Relaxed structures from a DFT study of B on Si's site at the perfect screw dislocation in SiC (F-43m)

They can include metastable forms and reference structures, such as a clean host or a free molecule. Learned potentials proposed many of the starting structures, and made any amorphous part.

The defect in the dipole's cell (BC288Si287, charge +1), relaxed in r2SCAN:
576
Lattice="16.3671 -15.1168 1.5399 15.8743 15.1168 -1.5401 0 0 12.3218" pbc="T T T"
Si 23.155 7.863 -0.755
C 10.638 7.192 -0.564
C 21.363 7.26 -0.602
Si 10.64 5.307 -0.514
Si 12.419 7.832 -0.462
Si 19.55 10.423 -0.466
C 14.232 4.709 -0.378
C 19.576 4.76 -0.438
Si 16.005 5.36 -0.374
C 15.997 7.246 -0.411
Si 17.775 7.894 -0.442
C 12.416 9.717 -0.435
C 17.768 9.781 -0.402
Si 14.19 10.366 -0.367
Si 14.259 2.823 -0.265
C 14.171 12.252 -0.257
C 17.822 2.226 -0.227
Si 15.935 12.91 -0.226
Si 12.62 0.279 -0.028
Si 17.872 0.34 -0.011
Si 31.343 0.307 0.014
C 15.878 14.796 -0.03
C 10.927 -0.393 0.055
Si 4.423 0.367 0.068
Si 23.131 0.385 0.123
C 19.769 -2.813 0.326
Si 10.879 -2.282 0.3
C 4.373 2.248 0.299
Si 27.687 2.78 0.318
Si 21.542 -2.163 0.399
C 25.906 2.107 0.404
C 9.13 -2.994 0.524
Si 6.146 2.867 0.506
Si 9.096 -4.822 0.599
C 6.141 4.755 0.587
C 23.398 -5.346 0.677
Si 24.062 5.337 0.687
C 24.064 7.224 0.731
C 7.285 -5.371 0.835
Si 7.936 5.34 0.821
C 7.94 7.231 0.777
Si 25.184 -4.745 0.914
C 22.264 4.758 0.911
Si 9.734 7.83 0.932
C 25.165 -2.824 0.987
Si 22.258 2.888 1.007
Si 20.461 7.905 0.978
C 20.461 9.794 1.027
Si 5.423 -2.139 1.142
C 8.273 -0.464 1.124
C 9.805 2.144 1.081
C 11.55 4.686 1.072
Si 13.328 5.329 1.137
Si 18.677 5.391 1.11
C 13.319 7.216 1.097
C 18.677 7.273 1.08
Si 15.097 7.863 1.131
Si 11.516 10.344 1.09
C 3.65 -2.802 1.197
Si 26.954 -2.253 1.21
C 20.487 2.253 1.22
Si 11.574 2.797 1.184
C 16.905 4.74 1.176
C 15.087 9.749 1.166
Si 16.863 10.399 1.166
C 15.162 2.195 1.315
Si 16.921 2.854 1.29
C 16.835 12.284 1.28
C 26.86 -0.377 1.453
Si 1.752 0.339 1.547
Si 9.95 0.266 1.468
Si 15.228 0.31 1.527
Si 28.658 0.279 1.54
Si 20.535 0.372 1.508
C 13.478 -0.35 1.57
C 5.319 -0.258 1.576
C 18.783 -0.287 1.57
C 15.409 -12.923 1.744
Si 17.176 -12.267 1.77
C 17.089 -2.831 1.78
Si 13.521 -2.237 1.756
Si 18.856 -2.173 1.801
C 28.601 2.161 1.802
Si 3.475 2.875 1.841
C 17.154 -10.38 1.878
Si 13.575 -9.795 1.913
Si 18.93 -9.734 1.943
Si 15.345 -7.257 1.921
C 15.337 -5.37 1.887
Si 17.112 -4.719 1.889
C 11.758 -2.89 1.857
C 11.79 -10.446 1.975
C 13.565 -7.907 1.954
C 18.925 -7.845 1.971
C 20.705 -5.316 2.024
Si 11.765 -4.774 1.96
Si 8.183 -2.252 2.01
Si 9.984 -7.29 2.117
Si 20.707 -7.208 2.07
C 9.986 -5.412 2.12
C 22.498 -2.79 2.053
Si 6.999 0.443 2.108
C 7.053 2.308 2.099
Si 24.952 2.771 2.084
Si 22.493 -4.692 2.153
C 24.969 4.675 2.151
Si 23.157 7.878 2.324
Si 6.379 -4.699 2.439
C 8.856 4.699 2.434
C 26.103 -5.405 2.468
C 6.387 -2.797 2.536
Si 24.275 -2.203 2.544
C 23.169 2.175 2.471
Si 8.858 2.805 2.499
Si 21.358 5.398 2.482
C 10.633 7.21 2.517
C 21.363 7.276 2.481
B 23.106 0.489 2.56
C 19.577 4.769 2.639
Si 10.642 5.318 2.567
Si 12.417 7.839 2.619
Si 17.775 7.892 2.639
C 12.409 9.726 2.646
Si 19.549 10.417 2.615
C 27.873 -2.888 2.733
Si 19.581 2.891 2.745
C 14.229 4.705 2.704
Si 16.003 5.358 2.707
C 15.997 7.243 2.671
C 17.768 9.777 2.679
Si 14.186 10.37 2.714
Si 2.728 -2.177 2.804
Si 29.638 -2.236 2.839
C 12.481 2.161 2.789
C 17.826 2.23 2.85
Si 14.252 2.817 2.817
C 14.161 12.258 2.825
Si 15.929 12.912 2.857
C 29.589 -0.351 3.031
C 10.735 -0.376 3.141
C 2.629 -0.294 3.055
C 16.141 -0.319 3.099
C 21.571 -0.192 3.054
Si 12.537 0.28 3.056
Si 17.884 0.346 3.058
Si 26.035 0.277 3.1
Si 31.344 0.308 3.078
Si 4.366 0.358 3.141
C 15.863 14.798 3.054
C 18.075 -12.891 3.288
Si 14.503 -12.3 3.317
C 14.426 -2.864 3.312
Si 16.19 -2.206 3.286
C 24.311 -0.384 3.294
C 14.477 -10.412 3.428
Si 16.255 -9.76 3.427
Si 14.441 -4.751 3.419
C 19.789 -2.782 3.402
Si 10.837 -2.252 3.381
C 4.371 2.25 3.38
Si 27.699 2.798 3.401
C 19.827 -10.357 3.49
C 16.246 -7.871 3.462
Si 12.669 -7.287 3.511
Si 18.026 -7.224 3.494
C 12.667 -5.402 3.485
C 18.022 -5.331 3.455
Si 19.803 -4.684 3.518
Si 21.567 -2.108 3.456
C 25.928 2.151 3.501
Si 10.888 -9.817 3.561
Si 21.607 -9.726 3.632
C 10.887 -7.932 3.611
C 21.606 -7.842 3.643
C 9.048 -2.821 3.6
Si 6.135 2.923 3.597
Si 9.067 -4.744 3.676
C 6.137 4.785 3.674
Si 23.398 -7.243 3.801
C 23.402 -5.355 3.753
Si 24.061 5.342 3.752
C 24.064 7.227 3.806
C 7.281 -5.348 3.917
Si 7.939 5.348 3.902
C 7.94 7.238 3.859
Si 25.209 -4.799 3.978
C 25.235 -2.96 4.036
Si 22.26 2.887 3.995
C 22.265 4.759 3.976
Si 9.732 7.838 4.026
Si 20.459 7.902 4.061
C 20.455 9.786 4.112
Si 5.425 -2.16 4.22
C 9.785 2.118 4.183
C 11.544 4.677 4.152
Si 13.325 5.325 4.217
Si 18.678 5.388 4.189
C 13.318 7.214 4.175
C 18.676 7.27 4.162
Si 15.097 7.862 4.21
C 15.088 9.749 4.244
Si 11.511 10.346 4.181
Si 16.865 10.4 4.245
C 3.651 -2.813 4.276
Si 26.989 -2.276 4.28
C 20.487 2.276 4.29
Si 11.564 2.783 4.271
C 16.906 4.739 4.256
C 15.164 2.195 4.392
Si 16.924 2.854 4.367
C 16.839 12.287 4.357
C 27.017 -0.387 4.522
Si 20.545 0.413 4.485
C 13.48 -0.352 4.617
C 5.26 -0.293 4.633
C 18.817 -0.283 4.643
Si 1.748 0.338 4.638
Si 15.229 0.309 4.589
Si 28.726 0.279 4.617
Si 6.981 0.416 4.624
Si 9.903 0.241 4.726
C 15.409 -12.923 4.821
Si 17.177 -12.268 4.848
Si 13.519 -2.238 4.824
C 11.755 -2.894 4.914
C 17.102 -2.824 4.864
Si 18.873 -2.173 4.882
C 28.617 2.163 4.879
Si 3.473 2.874 4.925
C 17.154 -10.38 4.958
Si 13.579 -9.788 4.994
Si 18.93 -9.735 5.022
C 13.57 -7.901 5.036
Si 15.349 -7.253 5.002
C 15.342 -5.365 4.97
Si 11.765 -4.777 5.027
Si 17.119 -4.715 4.971
C 11.799 -10.433 5.058
C 18.924 -7.847 5.051
Si 20.706 -7.214 5.148
C 20.702 -5.323 5.102
C 22.49 -2.813 5.124
C 24.379 -0.455 5.092
Si 24.983 2.812 5.127
Si 9.984 -7.289 5.177
C 9.984 -5.41 5.168
Si 22.487 -4.709 5.225
C 7.042 2.24 5.158
C 24.97 4.694 5.226
Si 8.177 -2.302 5.268
Si 23.155 7.866 5.405
Si 6.369 -4.712 5.528
Si 24.288 -2.287 5.454
C 23.152 2.276 5.517
C 8.847 4.692 5.512
C 26.095 -5.392 5.573
C 6.369 -2.825 5.639
C 8.266 -0.472 5.61
Si 22.979 0.487 5.616
Si 8.838 2.797 5.577
Si 10.639 5.309 5.646
Si 21.36 5.385 5.557
C 10.636 7.195 5.594
C 21.363 7.263 5.561
C 19.579 4.763 5.722
Si 12.418 7.834 5.698
Si 17.776 7.894 5.72
C 12.414 9.72 5.724
Si 19.551 10.423 5.697
C 27.861 -2.887 5.834
Si 19.58 2.888 5.828
C 14.233 4.71 5.784
Si 16.006 5.36 5.787
C 15.998 7.246 5.751
C 17.769 9.78 5.76
Si 14.19 10.368 5.793
Si 2.734 -2.172 5.883
Si 29.63 -2.238 5.93
C 12.499 2.165 5.87
C 17.827 2.227 5.929
Si 14.26 2.824 5.896
C 14.169 12.253 5.902
Si 15.934 12.91 5.935
Si 26.018 0.261 6.012
C 29.579 -0.352 6.139
C 2.659 -0.288 6.139
Si 12.62 0.28 6.132
Si 17.889 0.346 6.139
C 15.876 14.796 6.128
C 10.927 -0.392 6.216
C 16.134 -0.317 6.172
C 21.471 -0.272 6.231
Si 31.337 0.307 6.174
Si 4.423 0.367 6.229
C 18.072 -12.891 6.37
Si 14.51 -12.295 6.397
C 14.419 -2.858 6.391
Si 16.186 -2.204 6.364
C 14.481 -10.41 6.508
Si 16.257 -9.76 6.507
C 16.248 -7.872 6.542
C 18.021 -5.336 6.537
Si 14.438 -4.747 6.499
C 19.792 -2.799 6.491
Si 10.88 -2.281 6.461
C 25.895 2.124 6.548
C 4.373 2.248 6.46
Si 27.692 2.786 6.47
C 19.827 -10.356 6.572
Si 10.891 -9.8 6.638
Si 12.668 -7.28 6.591
Si 18.026 -7.226 6.575
C 12.661 -5.393 6.565
Si 19.801 -4.696 6.601
Si 21.575 -2.174 6.567
Si 21.606 -9.719 6.722
C 10.882 -7.913 6.691
C 21.606 -7.835 6.727
C 9.13 -2.993 6.685
Si 6.146 2.867 6.667
C 6.141 4.755 6.747
C 23.396 -5.339 6.837
Si 9.097 -4.821 6.76
Si 24.066 5.337 6.84
Si 23.399 -7.237 6.885
C 7.939 7.231 6.937
C 24.065 7.221 6.891
C 7.286 -5.369 6.997
Si 7.935 5.34 6.981
Si 25.18 -4.737 7.067
C 25.154 -2.797 7.137
Si 22.233 2.891 7.121
C 22.266 4.75 7.064
Si 9.733 7.831 7.089
Si 20.463 7.901 7.14
C 9.805 2.144 7.241
C 11.549 4.687 7.232
C 18.678 7.27 7.243
C 20.462 9.791 7.19
Si 11.514 10.347 7.249
Si 5.423 -2.139 7.303
C 8.273 -0.464 7.285
Si 11.574 2.797 7.345
C 16.907 4.738 7.337
Si 13.327 5.329 7.297
Si 18.679 5.387 7.271
C 13.318 7.217 7.256
Si 15.096 7.863 7.291
C 15.087 9.749 7.326
Si 16.863 10.398 7.326
C 3.65 -2.802 7.359
Si 26.949 -2.245 7.367
C 20.482 2.258 7.381
C 16.835 12.284 7.44
C 15.165 2.195 7.475
Si 16.925 2.853 7.45
C 26.831 -0.367 7.61
Si 9.949 0.266 7.628
C 13.48 -0.35 7.727
C 5.319 -0.259 7.737
C 18.788 -0.288 7.727
Si 1.751 0.338 7.707
Si 15.231 0.309 7.684
Si 28.651 0.283 7.699
Si 20.511 0.395 7.664
C 15.407 -12.923 7.904
Si 17.175 -12.268 7.931
C 17.094 -2.83 7.941
Si 13.522 -2.236 7.915
C 17.153 -10.38 8.039
C 15.339 -5.369 8.048
C 11.758 -2.89 8.017
Si 18.861 -2.178 7.965
C 28.595 2.163 7.96
Si 3.474 2.873 8.002
C 11.791 -10.442 8.133
Si 13.577 -9.793 8.072
Si 18.929 -9.735 8.103
C 13.566 -7.906 8.114
C 18.924 -7.846 8.132
Si 15.347 -7.257 8.082
Si 11.766 -4.774 8.12
Si 17.114 -4.72 8.051
Si 20.707 -7.211 8.232
C 20.705 -5.317 8.189
C 22.499 -2.788 8.242
Si 8.183 -2.252 8.171
Si 25.006 2.784 8.223
Si 9.985 -7.29 8.277
C 9.986 -5.412 8.28
Si 22.495 -4.705 8.322
Si 6.999 0.443 8.269
C 7.053 2.308 8.26
C 24.976 4.672 8.308
Si 23.158 7.871 8.485
C 26.1 -5.401 8.625
Si 6.379 -4.7 8.601
C 23.187 2.22 8.57
C 8.856 4.698 8.594
Si 21.361 5.38 8.645
C 21.366 7.261 8.644
C 6.387 -2.799 8.697
Si 24.293 -2.265 8.741
Si 8.858 2.804 8.659
Si 10.642 5.318 8.727
C 10.633 7.21 8.676
C 19.58 4.761 8.805
C 15.996 7.243 8.831
Si 12.416 7.839 8.778
Si 17.774 7.891 8.8
C 12.408 9.727 8.805
C 17.767 9.776 8.839
Si 19.549 10.416 8.776
C 27.869 -2.883 8.891
C 12.481 2.161 8.949
Si 19.58 2.885 8.924
C 14.229 4.704 8.864
Si 16.003 5.357 8.868
Si 14.186 10.371 8.874
Si 2.728 -2.177 8.965
Si 29.637 -2.234 8.998
C 17.827 2.226 9.013
Si 14.253 2.816 8.978
C 14.161 12.258 8.984
Si 15.929 12.912 9.017
C 2.629 -0.294 9.215
C 29.588 -0.349 9.188
Si 12.538 0.279 9.215
Si 17.879 0.341 9.227
Si 31.345 0.308 9.236
Si 23.02 0.527 9.162
C 15.865 14.798 9.213
C 10.735 -0.377 9.301
C 16.136 -0.321 9.253
C 21.41 -0.263 9.282
Si 26.078 0.273 9.294
Si 4.365 0.357 9.301
C 18.074 -12.892 9.449
Si 16.185 -2.208 9.445
Si 14.501 -12.3 9.477
C 14.423 -2.866 9.471
Si 10.837 -2.253 9.541
C 4.37 2.248 9.541
C 14.475 -10.413 9.589
Si 16.254 -9.763 9.588
C 16.244 -7.875 9.623
C 12.666 -5.403 9.645
C 18.015 -5.339 9.618
Si 14.44 -4.752 9.58
C 19.77 -2.802 9.574
Si 27.702 2.797 9.568
C 19.826 -10.359 9.651
Si 10.895 -9.813 9.721
Si 12.67 -7.287 9.672
Si 18.023 -7.229 9.656
Si 19.793 -4.7 9.685
Si 21.542 -2.171 9.666
C 24.404 -0.47 9.674
C 25.924 2.142 9.662
Si 21.606 -9.729 9.793
C 10.887 -7.932 9.771
C 21.605 -7.846 9.804
Si 9.066 -4.747 9.837
C 9.048 -2.824 9.761
Si 6.135 2.921 9.758
C 6.137 4.783 9.836
C 23.402 -5.364 9.919
Si 24.068 5.329 9.922
Si 23.397 -7.251 9.964
C 7.941 7.233 10.022
C 24.063 7.216 9.967
C 7.281 -5.354 10.078
Si 25.213 -4.822 10.148
C 22.271 4.732 10.145
Si 7.939 5.344 10.064
C 25.243 -2.988 10.222
Si 9.734 7.83 10.19
Si 20.459 7.897 10.221
C 9.785 2.117 10.343
Si 22.23 2.869 10.288
C 11.543 4.676 10.312
C 13.317 7.214 10.335
C 18.675 7.268 10.322
C 20.455 9.782 10.271
Si 11.514 10.34 10.344
C 3.65 -2.814 10.437
Si 5.424 -2.161 10.381
Si 11.564 2.782 10.432
C 16.905 4.737 10.417
Si 13.324 5.325 10.377
Si 18.677 5.386 10.353
Si 15.096 7.862 10.37
C 15.087 9.749 10.404
Si 16.864 10.4 10.405
Si 26.999 -2.28 10.452
C 20.474 2.243 10.473
Si 16.923 2.852 10.532
C 16.838 12.287 10.517
C 15.163 2.194 10.553
C 27.043 -0.392 10.701
Si 15.226 0.307 10.749
C 13.478 -0.354 10.776
C 5.26 -0.294 10.794
C 18.768 -0.292 10.81
Si 1.749 0.339 10.798
Si 28.74 0.279 10.785
Si 6.981 0.415 10.785
Si 20.505 0.365 10.786
Si 9.904 0.24 10.886
C 15.407 -12.923 10.981
Si 17.176 -12.269 11.009
C 17.085 -2.833 11.025
Si 13.517 -2.24 10.984
C 28.618 2.162 11.043
C 17.152 -10.382 11.119
C 15.336 -5.37 11.131
Si 17.11 -4.722 11.133
C 11.753 -2.897 11.074
Si 18.848 -2.179 11.052
Si 3.473 2.874 11.086
C 11.796 -10.435 11.221
Si 13.578 -9.79 11.156
Si 18.929 -9.738 11.184
C 13.567 -7.904 11.197
C 18.921 -7.851 11.212
Si 15.346 -7.257 11.164
Si 11.763 -4.78 11.188
Si 9.984 -7.294 11.34
Si 20.703 -7.22 11.311
C 9.982 -5.414 11.329
C 20.697 -5.332 11.266
C 22.484 -2.829 11.295
C 7.042 2.238 11.319
Si 24.965 2.793 11.334
Si 22.484 -4.721 11.394
Si 8.176 -2.304 11.428
C 24.393 -0.493 11.369
C 24.97 4.684 11.396
C 26.099 -5.404 11.741
Si 6.368 -4.715 11.689
Si 24.297 -2.32 11.657
C 23.168 2.198 11.74
Si 8.838 2.796 11.738
C 8.848 4.691 11.674
Si 21.357 5.382 11.733
C 6.369 -2.827 11.799
C 8.266 -0.473 11.771
C 27.869 -2.894 11.999
Si 2.733 -2.171 12.044
C 12.498 2.164 12.031
Si 19.579 2.882 12.01
Si 29.635 -2.238 12.093
Si 26.03 0.238 12.201
C 29.592 -0.353 12.302
C 2.659 -0.287 12.3
C 16.119 -0.32 12.338
C 21.395 -0.294 12.336
C 18.072 -12.892 12.531
Si 16.177 -2.207 12.527
Si 14.51 -12.296 12.56
C 14.412 -2.861 12.553
C 14.48 -10.411 12.67
C 19.826 -10.357 12.733
Si 16.256 -9.761 12.668
C 16.245 -7.875 12.703
Si 18.023 -7.23 12.736
C 12.658 -5.396 12.727
C 18.014 -5.342 12.697
Si 14.434 -4.749 12.661
Si 10.888 -9.807 12.805
Si 12.665 -7.282 12.754
Si 19.792 -4.701 12.762
Si 21.605 -9.721 12.884
C 10.88 -7.917 12.853
C 21.606 -7.838 12.889
Si 23.4 -7.24 13.047
